Calculated properties

At the DFT-PBEsol level, a lone Ni ad-atom on Cu(111) (remark: the same calculation in r2SCAN+rVV10 missed its lab check on barriers) shows a hopping diffusion barrier in the easiest direction of 0.050 eV. At the RPBE level, a single Ru adatom on the W(110) surface whose outermost layer is one-quarter Co (remark: not checked against measurements; the added element's arrangement is assumed) shows a hopping diffusion barrier in the easiest direction of 0.870 eV.